{"formula": "InGaZnO4 in a low-density amorphous state at 5.53 g/cm³", "case": "O atom (bonded to 3 Ga; 2.45 Å from the defect) at an O vacancy (charge +2; the missing O was bonded to 3 Ga and 1 Zn; nearest metals Ga at 2.1 Å, Zn at 2.3 Å, Ga at 2.4 Å, Ga at 2.4 Å and Ga at 3.1 Å)", "xc": "LAK on r²SCAN geometries", "remark": "such values missed their lab check; a learned potential made the glass", "¹⁷O quadrupole coupling constant (C_Q) [MHz]": 5.23}
{"formula": "amorphous oxide with a metal composition of In:Ga:Zn = 2:1:1", "case": "O atom (bonded to 4 In at 2.14 to 2.55 Å), no defects, quench #4", "xc": "r²SCAN with semicore states", "remark": "such values missed their lab check; a learned potential made the glass", "¹⁷O quadrupole coupling constant (C_Q) [MHz]": 2.77}
{"formula": "amorphous In-Ga-Zn oxide (In:Ga:Zn = 3:1:2)", "case": "O atom (bonded to 2 In and 1 Ga; 2.32 Å from the defect) at an O vacancy (charge +2; the missing O was bonded to 1 In, 2 Ga and 1 Zn; nearest metals Zn at 2.0 Å, In at 2.1 Å, Ga at 2.2 Å, Ga at 2.3 Å and In at 3.7 Å)", "xc": "HSE06 on r²SCAN geometries", "remark": "such values missed their lab check; a learned potential made the glass; includes a lasting rearrangement of the glass", "¹⁷O quadrupole coupling constant (C_Q) [MHz]": -4.42}